First-principles data

Q: What does HSE06 give for a regular Si-Si bond near the interface of SiO2 on Si0.75Ge0.25(001) strained to Si (1.6 Å into the Si0.75Ge0.25 from interface 1, total charge 0, reaction: Si-Si + H2S → Si-SH + H-Si) (remark: one path at one site in one model; an end point may not be fully relaxed; more than one step, with one saddle converged; not checked against measurements)?
A: The ETS − E(site⁰) − E(H₂S, gas) is 3.16 eV.